Simulation summary

At the harmonic transition-state theory on RPBE//rev-vdW-DF2 level, the MoHO2I + H → MoO2I + H2 reaction with all species adsorbed on Mo(110) (remark: only an estimate, as no saddle converged) shows a log10 of the forward rate constant in site⁻¹ s⁻¹ at 200 °C and unit coverages of 1.6, a log10 of the forward rate constant in site⁻¹ s⁻¹ at 300 °C and unit coverages of 3.9 and a log10 of the forward rate constant in site⁻¹ s⁻¹ at 400 °C and unit coverages of 5.6.